{"compound": "ScTiCo4", "space_group": "F-43m", "method": "GGA-PBEsol", "density of states within about 0.4 eV of the Fermi energy [states/eV per atom]": 1.332, "spin polarization ratio near the Fermi energy [%]": -29.75, "highest spin magnetic moment among all atomic sites [μB]": 0.754}